Computed values

Formula & Space group & Functional & Result \\
\hline
Hf3B4 & Immm & r2SCAN & percentage change in lattice constant a for a volume change of 1% 0.29; percent change in lattice parameter b per 1% change in volume 0.34; per cent change in c-axis length for a unit-cell volume change of 1 per cent 0.37 \\
CrB-type CaSi & Cmcm & r2SCAN & percentage change in lattice constant a for a volume change of 1% 0.35; percent change in lattice parameter b per 1% change in volume 0.37; per cent change in c-axis length for a unit-cell volume change of 1 per cent 0.28 \\
Ba5LaO6 & C2/m & r2SCAN & percentage change in lattice constant a for a volume change of 1% 0.32; percent change in lattice parameter b per 1% change in volume 0.35; per cent change in c-axis length for a unit-cell volume change of 1 per cent 0.33 \\
HP-bismuth(III) oxide & - & r2SCAN & percentage change in lattice constant a for a volume change of 1% 0.33; per cent change in c-axis length for a unit-cell volume change of 1 per cent 0.34 \\
AgCu2SnF8 & C2/m & r2SCAN & percentage change in lattice constant a for a volume change of 1% 0.52; percent change in lattice parameter b per 1% change in volume 0.26; per cent change in c-axis length for a unit-cell volume change of 1 per cent 0.23 \\
olivine Er2ZnS4 & - & r2SCAN & percentage change in lattice constant a for a volume change of 1% 0.38; percent change in lattice parameter b per 1% change in volume 0.35; per cent change in c-axis length for a unit-cell volume change of 1 per cent 0.27 \\
β-nickel(II) pyrophosphate & - & r2SCAN+U & percentage change in lattice constant a for a volume change of 1% 0.37; percent change in lattice parameter b per 1% change in volume 0.39; per cent change in c-axis length for a unit-cell volume change of 1 per cent 0.30 \\
brookite TiO2 & Pbca & r2SCAN & percentage change in lattice constant a for a volume change of 1% 0.33; percent change in lattice parameter b per 1% change in volume 0.31; per cent change in c-axis length for a unit-cell volume change of 1 per cent 0.36 \\
hexagonal Cu1 Ni1 & P6_3/mmc, #194 & r2SCAN & percentage change in lattice constant a for a volume change of 1% 0.33; per cent change in c-axis length for a unit-cell volume change of 1 per cent 0.34 \\
orthorhombic As2 Ba2 Mn1 & Ibam, #72 & r2SCAN+rVV10 & percentage change in lattice constant a for a volume change of 1% 0.35; percent change in lattice parameter b per 1% change in volume 0.33; per cent change in c-axis length for a unit-cell volume change of 1 per cent 0.32 \\
lautite (CuAsS) & Pnma, #62 & r2SCAN & percentage change in lattice constant a for a volume change of 1% 0.28; percent change in lattice parameter b per 1% change in volume 0.39; per cent change in c-axis length for a unit-cell volume change of 1 per cent 0.33 \\
tetragonal Ge2 Rh2 Y1 & I4/mmm, #139 & r2SCAN & percentage change in lattice constant a for a volume change of 1% 0.34; per cent change in c-axis length for a unit-cell volume change of 1 per cent 0.33 \\
La9Ru4In5 & I4/mmm & r2SCAN & percentage change in lattice constant a for a volume change of 1% 0.39; per cent change in c-axis length for a unit-cell volume change of 1 per cent 0.23 \\
orthorhombic Ag2 Ge1 Mg1 S4 & Pmn2_1, #31 & r2SCAN & percentage change in lattice constant a for a volume change of 1% 0.44; percent change in lattice parameter b per 1% change in volume 0.29; per cent change in c-axis length for a unit-cell volume change of 1 per cent 0.26 \\
orthorhombic C4 Ru1 Sc3 & Immm, #71 & r2SCAN & percentage change in lattice constant a for a volume change of 1% 0.52; percent change in lattice parameter b per 1% change in volume 0.17; per cent change in c-axis length for a unit-cell volume change of 1 per cent 0.31 \\
hexagonal Mo1 Ru3 & P-6m2, #187 & r2SCAN & percentage change in lattice constant a for a volume change of 1% 0.35; per cent change in c-axis length for a unit-cell volume change of 1 per cent 0.30 \\
hexagonal Mg15 Si1 & P-6m2, #187 & r2SCAN & percentage change in lattice constant a for a volume change of 1% 0.34; per cent change in c-axis length for a unit-cell volume change of 1 per cent 0.32 \\
Nb6Co7 μ phase & - & r2SCAN & percentage change in lattice constant a for a volume change of 1% 0.33; per cent change in c-axis length for a unit-cell volume change of 1 per cent 0.35 \\
clinopyroxene CaCoSi2O6 & - & r2SCAN+U & percentage change in lattice constant a for a volume change of 1% 0.32; percent change in lattice parameter b per 1% change in volume 0.42; per cent change in c-axis length for a unit-cell volume change of 1 per cent 0.36 \\
tetragonal gadolinium fluorosulfide & P4/nmm, #129 & r2SCAN & percentage change in lattice constant a for a volume change of 1% 0.32; per cent change in c-axis length for a unit-cell volume change of 1 per cent 0.36 \\
CdZnSe2 & P3m1 & r2SCAN+rVV10 & percentage change in lattice constant a for a volume change of 1% 0.37; per cent change in c-axis length for a unit-cell volume change of 1 per cent 0.25 \\
rhombohedral Al3 Cu1 Sc2 & R-3m, #166 & r2SCAN & percentage change in lattice constant a for a volume change of 1% 0.34; per cent change in c-axis length for a unit-cell volume change of 1 per cent 0.33 \\
CaRuO3 & Cmcm & r2SCAN & percentage change in lattice constant a for a volume change of 1% 0.27; percent change in lattice parameter b per 1% change in volume 0.49; per cent change in c-axis length for a unit-cell volume change of 1 per cent 0.24 \\
hexagonal GST & P-3m1, #164 & r2SCAN+rVV10 & percentage change in lattice constant a for a volume change of 1% 0.15; per cent change in c-axis length for a unit-cell volume change of 1 per cent 0.70 \\